First-principles data

[HSE06//r²SCAN+rVV10] Si(110), with one H on each top Si atom, after replacing 4.8 H per nm² by Cl, removal of one surface atom as SiCl4(g), 1.25 nm² cell (remark: not checked against measurements; an upper bound): removal energy (at the easiest site found, with any ligands taken from the surface) = 5.10 eV
[r²SCAN] amorphous In2O3, O atom (bonded to 4 In; 3.73 Å from the defect) at interstitial H (charge -1; as a hydroxyl; nearest metals In at 2.6 Å, In at 2.7 Å, In at 2.7 Å, In at 3.2 Å and In at 3.2 Å) (remark: such values missed their lab check; a learned potential made the glass; it may ionize in a larger cell; metals trap two of the electrons, and in HSE06 such forms are almost never as stable as charge +1; includes a lasting rearrangement of the glass): quadrupole coupling C_Q of ¹⁷O = 1.55 MHz, field-gradient asymmetry η = 0.87
[rev-vdW-DF2] O_i (within the layer) in free-standing single-layer BiOCl (remark: the same atoms are lower as another defect; one charge is never the lowest in HSE06 (negative U); such values missed their lab check): transition level above valence band (+2/+1) = 0.06 eV, transition level below conduction band (+2/+1) = 2.69 eV, transition level relative to the vacuum level (+2/+1) = -7.60 eV, transition level above valence band (+1/0) = 0.29 eV, transition level below conduction band (+1/0) = 2.46 eV, transition level relative to the vacuum level (+1/0) = -7.37 eV
[rev-vdW-DF2] CH2C(O)CHCCHC* fragmentation step giving CCHCCHCO* + CH2* on an Rh(111) slab (remark: not checked against measurements): reaction energy (each species adsorbed separately) = 0.20 eV
[r²SCAN] Al at the Σ17 (410)[001] symmetric tilt grain boundary in fcc Cu, substituting for Cu, 3.79 solute atoms per nm²: shortest Al-Cu distance = 2.60 Å, Bader charge of the Al solute = 1.34 e, expansion normal to the boundary, relative to the clean one = 0.04 Å
[HSE06 on r²SCAN geometries] a-InGaZnO4, O atom (bonded to 1 In, 2 Ga and 2 Zn; 3.66 Å from the defect) at interstitial H (charge -1; as H on metal; nearest metals Zn at 1.7 Å, In at 1.8 Å, Ga at 2.9 Å, Zn at 3.0 Å and In at 3.2 Å) (remark: such values missed their lab check; a learned potential made the glass; usually not the lowest form at this charge; includes a lasting rearrangement of the glass): quadrupole coupling C_Q of ¹⁷O = 2.12 MHz
[GGA-PBEsol] wurtzite AlN alloyed with Lu at 16.7% of the cation sites, (0001) monodomain film, in-plane biaxial strain -2%, a single quasi-random Al40Lu8N48 configuration (remark: not checked against measurements): elastic constant C11 = 336 GPa, elastic constant C12 = 156 GPa, elastic constant C13 = 125 GPa, elastic constant C33 = 314 GPa, elastic constant C44 = 83 GPa
[HSE06 + Boltzmann transport with a constant mean free path] PtBi2 in P31m, r2SCAN structure (remark: the same calculation in r2SCAN missed its lab check; without dispersion, so weakly bound layers or chains may lie too far apart): ordinary weak-field Hall coefficient at 295 K (negative if electron-like) (field along a) = 6.95 ×10⁻¹⁰ m³/C, ordinary weak-field Hall coefficient at 295 K (negative if electron-like) (field along c) = 8.00 ×10⁻¹⁰ m³/C, ordinary weak-field Hall coefficient at 295 K (negative if electron-like) (averaged over directions) = 7.30 ×10⁻¹⁰ m³/C
[r²SCAN+rVV10//rev-vdW-DF2] atomic hydrogen adsorbed on iridium (111) with zinc preadsorbed at 15.5 atoms/nm², 1.03 nm² of surface per periodic cell (remark: the same calculation in rev-vdW-DF2 missed its lab check on clean surfaces): formation energy (against H2(g)) = 0.28 eV, change in adsorption energy from the clean surface (positive if weaker) = 0.90 eV
[HSE06-D3//r²SCAN+rVV10] acetic acid adsorbed on fluorinated monoclinic HfO2(001), with 7.6 bridging F per nm², 0.95 intact molecules per nm² (remark: not checked against measurements; one of several forms of this termination; the surface is metastable, as it has a lower form): adsorption energy (negative if bound) = -1.64 eV
[r²SCAN+rVV10] hydrogenated amorphous silicon carbonitride (SiCN:H) with 21% H (modelled as Si46N32C26H28), reaction Si-C + HF → Si-F + H-C of one molecule with one Si-C bond, at one 1.96 Å bond picked for a low transition state, with the attacked Si bonded to 1 N and 3 C, and the leaving C to 4 Si at angles of 85°, 110° and 132° to the bond, with the molecule beside it, before it reacts (remark: the glass is a bond-switching model): distance from the attacked Si to the leaving C = 1.96 Å, distance from the attacked Si to the molecule's F = 4.09 Å, distance from the molecule's F to the transferred H = 1.00 Å, distance from the leaving C to the transferred H = 4.53 Å
[transition-state theory on r²SCAN+rVV10] bare C54 TiSi2(001) surface, reaction HfCp2Me2 → Hf(C5H5)2Me* + Me* (with further changes of bonds; HfCp2Me2 = bis(cyclopentadienyl)dimethylhafnium), 1.57 nm² slab cell, gas phase at 10 Pa (remark: this method missed its lab check on sticking probabilities; a lower path may exist; a lower, reacted state exists; the slab has a lower form; with estimated vibrations): log10 of the prefactor of the reaction from the adsorbed state in s⁻¹ (250 °C) = 10.8, log10 of the rate constant of the reaction from the adsorbed state in s⁻¹ (250 °C) = 4.1
[r²SCAN] zinc-blende InP in F-43m, Ga on P's site, net spin 2 μB at charge +2 and 3 μB at charge +1 (remark: one charge is never the lowest (negative U); the same atoms are lower as another defect; the spin is unsure; one charge would lose its carrier to a band; such energies were too low in their lab check): vertical emission energy if radiative (electron capture at charge +2) = 1.03 eV
[HSE] Si2N2O in Cmc21, C on N's site, charge 0, spin 1/2, about C1 symmetry, nucleus: O with 2 Si at 1.62 Å, 2.76 Å from the atom with the most spin: principal ¹⁷O hyperfine value (smallest in size) = -15.8 MHz, principal ¹⁷O hyperfine value (middle in size) = -15.9 MHz, principal ¹⁷O hyperfine value (largest in size) = -25.3 MHz, core-polarization part of the isotropic ¹⁷O hyperfine coupling = 2.09 MHz
[r²SCAN+rVV10] free-standing rock-salt (Fm-3m) MgO(100) slab with 8 cation layers, 2×2 supercell, 1 NH3 adsorbed on each surface per 35 Å² cell (remark: not checked against measurements): spacing between cation layers 1 and 2 (counted from the surface, mean of both faces) = 2.078 Å, spacing between cation layers 2 and 3 (counted from the surface, mean of both faces) = 2.100 Å, spacing between cation layers 3 and 4 (counted from the surface, mean of both faces) = 2.095 Å, spacing between cation layers 4 and 5 (counted from the surface, mean of both faces) = 2.096 Å
[ωB97M-V//ωB97X-D3(BJ)] protonolysis reaction Zn(C2H5)2(g) + HCOOH(g) → Zn(C2H5)(HCOO)(g) + C2H6(g): Eckart tunneling factor at the highest transition state (100 °C) = 1, Eckart tunneling factor at the highest transition state (200 °C) = 1, Eckart tunneling factor at the highest transition state (300 °C) = 1, Eckart tunneling factor at the highest transition state (400 °C) = 1